First-principles data

Compound; Symmetry; System; Theory; Remark; Result; measured
triclinic NiPtGeO5; P-1; -; r²SCAN+U; -; formation enthalpy -1.2 eV atom⁻¹; -
hexagonal Ti3Cr3Ge2Si(21-30) surface; P-62m; -; DFT (r2SCAN); -; surface energy 2.3 J/m2; -
triclinic Sc2WTe5; P-1; -; r²SCAN+rVV10; -; total magnetic moment per atom 0.0 μB/atom; -
trigonal W5AuBi; P3m1; -; DFT (r2SCAN); -; "density 16.89 g/cm^3; energy above the convex hull of competing phases 59 meV/atom; cohesive energy 6.45 eV atom⁻¹; Fermi-level density of states 0.42 per eV per atom"; -
cubic Ti12Mn12N5(100) surface; F-43m; -; DFT-PBEsol; -; surface energy 3.0 J/m2; -
orthorhombic CaSnO2(C2O4); Cmmm; -; DFT (r2SCAN); -; total magnetic moment per atom 0.0 μB/atom; -
tetragonal SrCa4Si2; I4/mmm; -; DFT (r2SCAN); -; cell volume per atom 34 Å^3/atom; -
orthorhombic Ni2CoMoO6; Pna2_1; -; r²SCAN+U; -; "density 5.69 g/cm^3; energy above the convex hull of competing phases 29 meV/atom"; -
orthorhombic TbHfTaN4; Pnma; -; DFT (r2SCAN); -; density 10.46 g/cm^3; -
monoclinic Fe2VO5; Cc; -; hybrid DFT (HSE06); -; HSE06 mean altermagnetic band splitting 0.048 eV; -
monoclinic SrCoMnN2; C2/m; -; DFT (r2SCAN); -; total magnetic moment per atom 0.0 μB/atom; -
orthorhombic LiYVO4; Cmcm; -; hybrid DFT (HSE06); -; calculated lowest direct bandgap 2.99 eV; -
monoclinic HfMoO5; P2_1/c; -; HSE06+D3; -; total magnetic moment per atom 0.0 μB/atom; -
orthorhombic ThMnAl; Imma; -; DFT (r2SCAN); -; total magnetic moment per atom 0.0 μB/atom; -
tetragonal WMoB; P4/mbm; -; DFT (r2SCAN); -; calculated electronic band gap 0.0 eV; -
LuTiO3 perovskite; -; -; r²SCAN+U; -; "shear modulus 75 GPa; Young's modulus 199 GPa"; -
Hf2GeN4; P4122; -; DFT (r2SCAN); -; calculated electronic band gap 2.4 eV; -
ZrSnGe2; P21/c; -; DFT (r2SCAN); -; formation enthalpy -0.4 eV atom⁻¹; -
monoclinic ruthenium trioxide; P2_1/c; -; r²SCAN+rVV10; -; cell volume per atom 11 Å^3/atom; -
hexagonal barium carbonate; P-6c2; -; DFT (r2SCAN); -; ε_∞ (r2SCAN) 2.45; -
hexagonal HfTi7; P6_3/mmc; -; DFT (r2SCAN); the magnetic order is undecided; "largest atomic magnetic moment 0.61 Bohr magnetons; saturation magnetic polarisation J_s 0.01 T; absolute spin polarisation at the Fermi level 6 %; energetic preference for ferromagnetism over the lowest-lying alternative ordering -3 meV per magnetic atom"; -
Pd8Si; C2/m; -; DFT (r2SCAN); -; "density 11.00 g/cm^3; energy above the convex hull of competing phases 2 meV/atom; cohesive energy 4.44 eV atom⁻¹; Fermi-level density of states 0.85 per eV per atom"; -
orthorhombic Ba2Mg3O5; Pmmn; -; DFT (r2SCAN); -; formation enthalpy -2.8 eV atom⁻¹; -
trigonal CaSc2GaZrN5; P3m1; -; hybrid DFT (HSE06); -; "calculated lowest direct bandgap 2.47 eV; calculated band gap including spin-orbit coupling 1.83 eV"; -
tetragonal Mn3Au; P4/mmm; -; DFT (r2SCAN); -; formation enthalpy -0.2 eV atom⁻¹; -
orthorhombic KSrNbMoO6; Fddd; double counting: following, bands: pbesol, kelvin: 600; PBEsol+DMFT at 600 K; -; share of the density of states projected onto magnetic ions at the poorer gap edge in dynamical mean-field theory (0 if there is no gap or a wide band sets it) 0.00 %; -
monoclinic PtHfIrO6; Pm; -; DFT (r2SCAN); -; "density 10.76 g/cm^3; energy above the convex hull of competing phases 68 meV/atom; cohesive energy 5.75 eV atom⁻¹; Fermi-level density of states 0.17 per eV per atom"; -
tetragonal Nb2Fe(102) surface; I4/mmm; -; DFT-PBEsol; -; workfunction 3.8 eV; -
triclinic Fe3TaSe5; P-1; -; r²SCAN+rVV10; -; "largest atomic magnetic moment 3.09 Bohr magnetons; saturation magnetic polarisation J_s 0.01 T; absolute spin polarisation at the Fermi level 30 %; energetic preference for ferromagnetism over the lowest-lying alternative ordering -216 meV per magnetic atom"; -
triclinic Cu2IrO4; P-1; -; DFT (r2SCAN); -; total magnetic moment per atom 0.1 μB/atom; -
low-temperature germanium disulfide; Fdd2; -; r²SCAN+rVV10; -; compression modulus 23 GPa; GeS2 (amorphous): bulk modulus = 13.5 GPa
TiFe4Si3; P4/mmm; (112) surface, no spin; DFT (r2SCAN); -; workfunction 4.7 eV; -